Calculated properties

Calculations on tricarbonyl(2,3-dimethylbutadiene)ruthenium adsorbed on a full inhibitor layer of bis(dimethylamino)dimethylsilane (bound by SiMe2(NMe2)2 + H* → SiC4H12N* + C2H7N; 2.1 per nm²), less one molecule per cell, on amorphous SiO2 with 4.1 OH per nm² (1.45 nm² cell) with r2SCAN+rVV10 (remark: not checked against measurements; one patch of a glass that a learned potential made; the reference layer relaxed to a lower form; the slab has a lower form) yield a molecular adsorption energy, E(surface + molecule) − E(surface) − E(molecule) of -0.64 eV.